Simulation summary

Q: What does r²SCAN with HSE06 band edges give for a N-for-Se substitution (N<sub>Se</sub>) in Mg<sub>6</sub>Se<sub>5</sub>S (space group C2/m, No. 12) (at (0, 0.33, 0), Wyckoff 4g, synthesis conditions most conducive to this defect)?
A: The defect formation energy at mid-gap is 1.17 eV.

Task: estimate the r²SCAN result for Ti<sub>4</sub>Mn<sub>2</sub>N (space group Fd-3m, No. 227).
Answer: magnetic moment per atom 0.38 μB/atom